Task: estimate the PBEsol result for a neutral O interstitial in Sr4CaAl9 (R-3m) (28-atom cell, from the pure elements).
Answer: ΔEf -4.40 eV

Q: What does r2SCAN give for La8SbAs4S3 (R-3m)?
A: The density of states N(E) averaged over approximately EF ± 0.4 eV is 0.349 states/eV per atom, the Voigt–Reuss–Hill shear modulus is 42.20 GPa, the E_VRH is 105.7 GPa, the elastic tensor component C11 is 125.2 GPa, the elastic tensor component C12 is 37.82 GPa and the elastic tensor component C13 is 51.20 GPa.

Task: estimate the r2SCAN+D3(BJ) result for a sheet of ordered Sn0.5Ge0.5Se2 (P2/m) (2-layer).
Answer: E_vac − E_CBM 5.71 eV

Q: What does r2SCAN give for V_Hf^0 in HfPt7 (C2/m) (Pt-rich limit, 32-atom supercell)?
A: The ΔEf is 0.40 eV.

Q: What does HSE06 give for HfTiGe2O8 (Imm2)?
A: The theoretical band gap is 3.46 eV.

Q: What does r2SCAN+SOC give for a (001) slab of ordered RhAs0.5Sb0.5 (P21/c) (11.5 Å slab)?
A: The density of states N(E) averaged over approximately EF ± 0.2 eV is 0.631 states/eV per atom.

Task: estimate the HSE06 result for Zr2TiCN2 (P3m1).
Answer: density of states N(E) averaged over approximately EF ± 0.4 eV 0.265 states/eV per atom

Q: What does TM give for a (100) slab of Mg8In3 (C2/m) (14.4 Å slab)?
A: The work function φ is 3.66 eV.

Q: What does rMS-RPBEl give for V_Cd^0 (site 5 of 6) in Cd6HgTe7 (R3m) (42-atom cell, μi = μi(pure element)) (remark: doubtful: it includes the strain energy of another functional's geometry)?
A: The ΔEf is 2.52 eV.

Q: What does PBEsol give for the (100) surface of Zr2TiN (Immm) (9.9 Å film)?
A: The work function φ is 2.94 eV.

Task: estimate the r2SCAN result for Sb_Sn (site 2 of 3) in La2PdCu3Sn4 (C222) (1 of 12 replaced).
Answer: substitutional energy -0.09 eV

Task: estimate the r2SCAN result for La2PtAs (Cmcm).
Answer: length of lattice vector a 4.179 Å, lattice constant b 23.85 Å, lattice constant c 4.424 Å, ρ 8.252 g/cm^3, mean nearest-neighbour distance 3.029 Å and minimum atomic pair distance r_min 3.012 Å

Q: What does r2SCAN give for a (100) slab of Rb2RuCl5Br (I4mm) (3.5 Å slab)?
A: The mean nearest-neighbour distance is 2.574 Å, the slab thickness between the outermost nuclei is 3.322 Å and the minimum atomic pair distance r_min is 2.342 Å.

Task: estimate the OFR2 result for Ga_P^0 (next to 4 Ga) in InGa2Al3P6 (P3m1) (48-atom simulation cell) (remark: doubtful).
Answer: net μ_spin per cell 0.188 μB and largest on-site spin moment 0.021 μB

Task: estimate the HISS result for a (100) slab of BaMgGa3 (I-4m2) (11.3 Å slab).
Answer: work function φ 3.57 eV

Task: estimate the mBEEF result for Rb2WClBr5 (I4mm).
Answer: formation enthalpy -1.25 eV atom⁻¹